DFT (r2SCAN) predicts that SrSnO3 in Cmcm has an electrons per atom (filled shells, Sn 5s) of 0.7, a band centre from the valence band top (filled shells, Sn 5s) of -5.83 eV, an electrons per atom (filled shells, Sn 5p) of 0.9, a band centre from the valence band top (filled shells, Sn 5p) of -3.12 eV, an electrons per atom (filled shells, O 2p) of 5.1 and a band centre from the valence band top (filled shells, O 2p) of -1.51 eV.
r2SCAN+U gives MnSnGeO<sub>6</sub> in P4<sub>2</sub>nm an electrons per atom (filled shells, Ge 4s) of 0.6, a band centre from the valence band top (filled shells, Ge 4s) of -8.23 eV, an electrons per atom (filled shells, Ge 4p) of 0.9, a band centre from the valence band top (filled shells, Ge 4p) of -5.13 eV, an electrons per atom (filled shells, O 2p) of 5.0 and a band centre from the valence band top (filled shells, O 2p) of -3.14 eV.
r2SCAN+rVV10 gives Y<sub>2</sub>MgTe<sub>4</sub> in C2/m an electrons per atom (filled shells, Y 4d) of 1.9, an electrons per atom (filled shells, Te 5s) of 1.8, a band centre from the valence band top (filled shells, Te 5s) of -10.51 eV, an electrons per atom (filled shells, Te 5p) of 4.8 and a band centre from the valence band top (filled shells, Te 5p) of -2.06 eV.
r2SCAN+rVV10 predicts that C<sub>17</sub>H<sub>16</sub>Cl<sub>3</sub>N<sub>3</sub>O in P-1 has an electrons per atom (filled shells, N 2p) of 3.2, a band centre from the valence band top (filled shells, N 2p) of -4.96 eV, an electrons per atom (filled shells, Cl 3p) of 5.1 and a band centre from the valence band top (filled shells, Cl 3p) of -3.56 eV.
r2SCAN+rVV10 predicts that Na2Ba2BiSb in P-6m2 has an electrons per atom (filled shells, Ba 5p) of 6.0, a band centre from the valence band top (filled shells, Ba 5p) of -14.08 eV, an electrons per atom (filled shells, Bi 6s) of 1.8, a band centre from the valence band top (filled shells, Bi 6s) of -9.97 eV, an electrons per atom (filled shells, Bi 6p) of 4.9 and a band centre from the valence band top (filled shells, Bi 6p) of -1.40 eV.
DFT (r2SCAN) predicts that Sc<sub>3</sub>Hf<sub>4</sub>ZrN<sub>8</sub> in R-3m has an electrons per atom (filled shells, N 2p) of 4.2 and a band centre from the Fermi level (filled shells, N 2p) of -5.22 eV.
r2SCAN+rVV10 gives Nb<sub>3</sub>WSe<sub>8</sub> in Cm an electrons per atom (filled shells, Nb 4d) of 4.1, an electrons per atom (filled shells, W 5d) of 4.9, a band centre from the Fermi level (filled shells, W 5d) of -2.94 eV, an electrons per atom (filled shells, Se 4p) of 4.3 and a band centre from the Fermi level (filled shells, Se 4p) of -3.11 eV.
r2SCAN+U gives Rb<sub>4</sub>La<sub>3</sub>PuO<sub>8</sub> in R-3m an electrons per atom (filled shells, Rb 4p) of 5.9, a band centre from the valence band top (filled shells, Rb 4p) of -12.42 eV, an electrons per atom (filled shells, La 5d) of 1.2, a band centre from the valence band top (filled shells, La 5d) of -3.73 eV, an electrons per atom (filled shells, La 4f) of 0.2 and a band centre from the valence band top (filled shells, La 4f) of -2.93 eV.
r2SCAN+rVV10 predicts that SrSbS<sub>2</sub>F in P-1 has an electrons per atom (filled shells, F 2p) of 5.8 and a band centre from the valence band top (filled shells, F 2p) of -3.96 eV.
DFT (r2SCAN) predicts that K<sub>3</sub>InC<sub>12</sub>O<sub>12</sub>F<sub>18</sub> in P-3 has an electrons per atom (filled shells, C 2p) of 1.5, a band centre from the valence band top (filled shells, C 2p) of -6.58 eV, an electrons per atom (filled shells, O 2p) of 4.7, a band centre from the valence band top (filled shells, O 2p) of -2.55 eV, an electrons per atom (filled shells, F 2p) of 5.1 and a band centre from the valence band top (filled shells, F 2p) of -5.18 eV.
DFT (r2SCAN) predicts that Ca2Pd4GeSb3 in P-4m2 has an electrons per atom (filled shells, Pd 4d) of 9.4, a band centre from the Fermi level (filled shells, Pd 4d) of -3.42 eV, an electrons per atom (filled shells, Ge 4s) of 1.7, a band centre from the Fermi level (filled shells, Ge 4s) of -8.15 eV, an electrons per atom (filled shells, Ge 4p) of 2.9 and a band centre from the Fermi level (filled shells, Ge 4p) of -3.17 eV.
DFT (r2SCAN) predicts that Co3Ni4 in I4/mmm has an electrons per atom (filled shells, Co 3d) of 7.7, a band centre from the Fermi level (filled shells, Co 3d) of -3.01 eV, an electrons per atom (filled shells, Ni 3d) of 8.8 and a band centre from the Fermi level (filled shells, Ni 3d) of -2.36 eV.
r2SCAN+U+rVV10 predicts that RbCuAuBr<sub>6</sub> in P1 has an electrons per atom (filled shells, Br 4p) of 5.4 and a band centre from the valence band top (filled shells, Br 4p) of -1.80 eV.
DFT (r2SCAN) predicts that Ba<sub>2</sub>Mg<sub>4</sub>InSi<sub>3</sub> in P-4m2 has an electrons per atom (filled shells, Si 3p) of 4.1 and a band centre from the Fermi level (filled shells, Si 3p) of -1.75 eV.
r2SCAN+rVV10 predicts that Tl<sub>3</sub>La<sub>2</sub>CeS<sub>6</sub> in C2/m has an electrons per atom (filled shells, Tl 6s) of 1.9, a band centre from the valence band top (filled shells, Tl 6s) of -5.25 eV, an electrons per atom (filled shells, Tl 6p) of 0.9, an electrons per atom (filled shells, La 5d) of 1.7, an electrons per atom (filled shells, La 4f) of 0.2 and a band centre from the valence band top (filled shells, La 4f) of -2.56 eV.
r2SCAN+U gives MnW<sub>3</sub>(PO<sub>4</sub>)<sub>6</sub> in R3 an electrons per atom (filled shells, O 2p) of 5.0 and a band centre from the valence band top (filled shells, O 2p) of -5.14 eV.
DFT (r2SCAN) predicts that Rb<sub>4</sub>KReO<sub>6</sub> in C2/m has an electrons per atom (filled shells, Rb 4p) of 5.9, a band centre from the valence band top (filled shells, Rb 4p) of -9.96 eV, an electrons per atom (filled shells, K 3p) of 6.0, a band centre from the valence band top (filled shells, K 3p) of -12.86 eV, an electrons per atom (filled shells, Re 5d) of 3.8 and a band centre from the valence band top (filled shells, Re 5d) of -4.18 eV.
r2SCAN+rVV10 predicts that C<sub>6</sub>H<sub>4</sub>AgNO<sub>2</sub> in P2<sub>1</sub>/c has an electrons per atom (filled shells, N 2p) of 3.6, a band centre from the valence band top (filled shells, N 2p) of -5.27 eV, an electrons per atom (filled shells, H 1s) of 0.7 and a band centre from the valence band top (filled shells, H 1s) of -6.45 eV.
DFT (r2SCAN) gives La<sub>2</sub>PtGa<sub>5</sub> in Cmcm an electrons per atom (filled shells, Ga 4s) of 1.0, a band centre from the Fermi level (filled shells, Ga 4s) of -6.60 eV, an electrons per atom (filled shells, Ga 4p) of 2.1 and a band centre from the Fermi level (filled shells, Ga 4p) of -3.10 eV.
r2SCAN+rVV10 gives C13H14N2O6 in P1 an electrons per atom (filled shells, N 2p) of 3.2 and a band centre from the valence band top (filled shells, N 2p) of -6.17 eV.
r2SCAN+U predicts that Li<sub>3</sub>CoGa<sub>3</sub>O<sub>8</sub> in R-3m has an electrons per atom (filled shells, Co 3d) of 6.9, a band centre from the valence band top (filled shells, Co 3d) of -3.26 eV, an electrons per atom (filled shells, Ga 4s) of 0.5, a band centre from the valence band top (filled shells, Ga 4s) of -5.39 eV, an electrons per atom (filled shells, Ga 4p) of 0.7 and a band centre from the valence band top (filled shells, Ga 4p) of -3.58 eV.
DFT (r2SCAN) gives AcO(NO<sub>3</sub>) in Pmmn an electrons per atom (filled shells, O 2p) of 4.4 and a band centre from the valence band top (filled shells, O 2p) of -2.76 eV.
DFT (r2SCAN) gives Sc2Ti2O7 in C2/m an electrons per atom (filled shells, Sc 3d) of 1.1, a band centre from the valence band top (filled shells, Sc 3d) of -2.30 eV, an electrons per atom (filled shells, Ti 3d) of 2.0, a band centre from the valence band top (filled shells, Ti 3d) of -2.57 eV, an electrons per atom (filled shells, O 2p) of 4.9 and a band centre from the valence band top (filled shells, O 2p) of -1.80 eV.
DFT (r2SCAN) gives Nb<sub>5</sub>PdAu<sub>4</sub> in P4/mmm an electrons per atom (filled shells, Nb 4d) of 4.3, a band centre from the Fermi level (filled shells, Nb 4d) of -2.24 eV, an electrons per atom (filled shells, Pd 4d) of 9.1, a band centre from the Fermi level (filled shells, Pd 4d) of -3.75 eV, an electrons per atom (filled shells, Au 5d) of 9.5 and a band centre from the Fermi level (filled shells, Au 5d) of -5.44 eV.